Q: What does r2SCAN+rVV10 on rev-vdW-DF2 geometries give for an ordered monolayer of the amine C10H6F17N (R-NH2 → RNH2*, R = 1H,1H,2H,2H-perfluorodecyl) on bare (001) surface of the monoclinic polymorph of HfO2 (1.9 molecules per nm², 1 per cell) (remark: not checked against measurements)?
A: The average reaction energy per adsorbate (uncoated surface and gas as reference, negative = favourable) is -2.48 eV.

Task: estimate the r²SCAN result for C substituting for Si (C_Si) in quartz (SiO2) (P3221) (charge +1, C1 symmetry, local vibrational mode: the 2nd highest of 2) (remark: its lab check passed, but had no case like this).
Answer: harmonic vibrational frequency shift on substituting ¹³C for the defect's ¹²C -38.2 cm^-1

Q: What does r2SCAN with half a core hole give for an O atom (of a hydroxyl; neighbours In at 2.12 Å (which has 5 O), In at 2.31 Å (6 O); H at 0.979 Å; 0.98 Å from the defect) at interstitial H (charge +1; as a hydroxyl; nearest metals In at 2.5 Å, Ga at 2.6 Å, In at 2.7 Å, In at 2.7 Å and In at 2.8 Å) in amorphous indium gallium zinc oxide with an atomic ratio of In:Ga:Zn = 3:1:1 (1 eV broadening, energy scale calibrated to ZnO's measured peak) (remark: such values missed their lab check; a learned potential made the glass)?
A: The rising-edge energy at 0.25 Mb in the O K-edge absorption spectrum is 532.75 eV, the O K-edge XAS centroid (528–548 eV) is 539.50 eV, the O K-edge XANES peak energy (peak 1 of 2) is 534.3 eV and the position of the 2nd of 2 oxygen K-edge absorption peaks is 539.4 eV.

Q: What does r²SCAN give for Mo self-diffusion along the Σ11 (113)[1-10] symmetric tilt grain boundary in bcc Mo (remark: this method missed its lab check)?
A: The E_vf of Mo is 1.33 eV and the formation energy of the Mo self-interstitial atom (SIA) is 1.15 eV.

Q: What does HSE06 on r2SCAN geometries give for a Ga atom (bonded to 4 O; 3.88 Å from the defect) at an O vacancy holding one H (charge +1; as H on metal; the missing O was bonded to 2 In and 1 Ga; nearest metals Ga at 1.7 Å, In at 2.0 Å, In at 2.4 Å, Ga at 3.3 Å and Zn at 3.8 Å) in low-density amorphous InGaZnO4 (4.75 g/cm³) (remark: such values missed their lab check; a learned potential made the glass)?
A: The quadrupole interaction constant C_Q of the ⁷¹Ga nucleus is 23.0 MHz.

Task: estimate the RPBE result for the Ru monomer at an A step (square microfacet) on Ru(0001), with Ti at every third edge site (remark: the adatom is metastable, as it's lower once it enters or rearranges the surface; the added element's arrangement is assumed).
Answer: step attachment energy at the ascending step edge, relative to the terrace (negative if bound to the step) -1.012 eV

Task: estimate the r2SCAN+rVV10 result for the band of the symmetric C-H stretch of CH3 bonded to N (one mode per cell) at the reacting site after the step Si-H* + Hf(NEtMe)4 → Si-NEtMe* + HfH(NEtMe)3 on Si(100)-(2×1), with one H on each dimer atom (1.2 nm² cell) (remark: the product may have lower forms).
Answer: average length of the bonds undergoing the stretching vibration 1.100 Å and Cartesian interatomic force constant along the bond 27.7 eV/Å²

Task: estimate the rev-vdW-DF2 result for NO adsorbed on Co(0001) (remark: this method missed its lab check on binding energies).
Answer: ΔG_ads (harmonic approximation, 200 °C, 10 Pa) -1.44 eV, ΔG_ads (harmonic approximation, 300 °C, 10 Pa) -1.19 eV and ΔG_ads (harmonic approximation, 400 °C, 10 Pa) -0.95 eV

Q: What does LAK + Boltzmann transport give for Mo/Si-terminated β-W-type (A15) Mo3Si(100) at a coverage of one C adatom per cell (95 Å² surface cell) (remark: the same calculation in r2SCAN missed its lab check on pure metals)?
A: The fraction of drift momentum lost in surface scattering, 1 - p (0 if specular) is 0.587, the surface-scattering contribution to the resistivity–thickness product per surface, thick-film limit, averaged over current directions is 11.82 μΩ cm nm, the excess resistivity–thickness product per surface in the thick-film limit, along the less resistive of two orthogonal in-plane directions is 11.81 μΩ cm nm, the resistivity increase times film thickness per surface in the thick-film limit, for current along the more resistive of two perpendicular surface axes is 11.83 μΩ cm nm, the non-specular (diffuse) scattering cross section per defect is 46.5 Å² and the defect contribution to resistivity times film thickness, relative to the clean surface and normalized to 1 defect/nm² is 9.36 μΩ cm nm.

Task: estimate the r2SCAN+rVV10//rev-vdW-DF2 result for CHC* dissociation to C2* and H* on NiSi(010) with mixed Ni/Si termination (indexed with b < a < c) (remark: not checked against measurements; the surface itself rearranges).
Answer: surface reaction energy ΔE, each adsorbate in its own cell 0.17 eV

Task: estimate the RPBE-D3//r2SCAN+rVV10 result for Mo(NtBu)2(NMe2)2 adsorbed on amorphous Si3N4 with 4.3 NH2 and 4.3 NH per nm² (coverage 0.43 per nm², intact) (remark: not checked against measurements; partly dissociated, with a bond stretched by over 18%; one small patch, and a learned potential made the glass; the surface is metastable, as it has a lower form; a bond of the surface opens).
Answer: E_ad (negative values indicate attraction to the surface) -1.51 eV

Q: What does ωB97X-D3(BJ) give for gaseous OsH3⁻ (triplet, anion of: osmium trihydride) (remark: a ground state's spin is unsure)?
A: The Hirshfeld charge of the osmium atom is -0.44 e, the least positive Hirshfeld partial charge among the hydrogen atoms is -0.26 e, the max. Hirshfeld charge on one H atom is -0.15 e, the unpaired spin population on osmium from Hirshfeld analysis is 1.96, the lowest Hirshfeld spin population on a single H atom is 0.01 and the maximum Hirshfeld spin population on a single H atom is 0.02.

Q: What does GGA-PBEsol give for W (Im-3m) (in shear on (112) along [-1-11], other stresses relaxed) (remark: not checked against measurements)?
A: The engineering shear strain γ at the ideal shear strength is 17.5 %.

Task: estimate the scalar-relativistic r2SCAN result for a free pair of neutral fluorine and sodium atoms (lowest electronic state found, spin-unrestricted).
Answer: expectation value of S² at a separation of 0.8 Å 0.00, expectation value of S² at a separation of 0.9 Å 0.00, expectation value of S² at a separation of 1 Å 0.70, expectation value of S² at a separation of 1.1 Å 0.15, expectation value of S² at a separation of 1.2 Å 0.00 and expectation value of S² at a separation of 1.3 Å 0.00

Q: What does HSE06 on r2SCAN+rVV10 geometries give for halite-type AlN with chromium replacing 4.17% of the host cations (stress-free, one quasi-random Al46Cr2N48 cell) (remark: this method missed its lab check)?
A: The theoretical E_gap (counting any defect levels) is 4.63 eV.

Task: estimate the HSE06 on r2SCAN+rVV10 geometries result for La,F-codoped polar orthorhombic Hf0.5Zr0.5O2 (Pca2₁) with La on 6.25% of cation sites and F on 3.12% of anion sites (stress-free, one quasi-random Hf15Zr15La2O62F2 cell, uniform polarization reversal with the polar and spacer layers swapping roles) (remark: not checked against measurements; the band's highest image may be no saddle; may be too low, as this method's own top may lie elsewhere; another path to the same state is lower).
Answer: ferroelectric switching barrier 36.5 meV per formula unit

Task: estimate the r2SCAN-D4/SMD//B3LYP-D4 result for silicon oxidation by aqueous HOCl in the cluster approximation (Si-Si bond of SiH2(SiH3)-SiH3) (3 further explicit waters, etchant at 1 mol/L, one-step oxidation) (remark: this method missed its lab check; the change with temperature is unreliable).
Answer: log10 of the pseudo-first-order Eyring rate constant per bond in s⁻¹ at 80 °C and 1 mol/L etchant 0.8

Task: estimate the binary-encounter-Bethe (BEB) theory on Hartree-Fock orbitals with an ωB97M-V threshold result for gaseous HfMe2 (name: dimethylhafnium) (remark: not checked against measurements; Hartree-Fock's electronic state may differ from DFT's; the spin-orbit correction may lower a closed shell slightly too much).
Answer: total electron ionization cross section at 8 eV 0.679 Å², total electron ionization cross section at 10 eV 1.63 Å², total electron ionization cross section at 12 eV 2.61 Å², total electron ionization cross section at 15 eV 4.12 Å², total electron ionization cross section at 20 eV 6.88 Å² and total electron ionization cross section at 30 eV 10.0 Å²

Q: What does scalar-relativistic CCSD(T) give for an isolated pair of neutral Xe and Cs atoms (lowest electronic state found, relative to the separate atoms) (remark: not checked against measurements)?
A: The V(r = 2.6 Å) is 3.190 eV, the V(r = 2.8 Å) is 1.759 eV, the V(r = 3 Å) is 0.958 eV, the V(r = 3.25 Å) is 0.442 eV, the V(r = 3.5 Å) is 0.204 eV and the V(r = 3.75 Å) is 0.097 eV.

Q: What does HISS give for an interstitial O2 molecule in a-InZnO with In:Zn = 5:1 (at a site beside a void where it rests at charge 0 as a triplet O2 molecule, with O bonded to no metal, and O bonded to no metal, Fermi level at the conduction band minimum, against O2 gas) (remark: a learned potential made the glass; not checked against measurements, and a related check on crystals missed; without dispersion; one site in one model)?
A: The E_form, charge state 0 is 1.17 eV and the E_form, charge state -2 is -0.82 eV.

Q: What does HSE give for Sc substituting for C (Sc_C) in 3C-SiC?
A: The nearest-neighbour distance d_NN of Sc (neighbour: C), charge +1 is 2.13 Å and the off-center displacement of Sc (charge state +1) is 1.34 Å.

Q: What does PBE0-D3(BJ)//ωB97X-D3(BJ) give for gaseous ReO3(OMe) (name: methoxotrioxorhenium) (remark: not checked against measurements)?
A: The vertical IE is 11.53 eV, the adiabatic ionisation energy is 11.08 eV, the vertical electron affinity is 0.82 eV, the EA_adiab is 1.41 eV and the vertical electron detachment energy of the anion is 2.22 eV.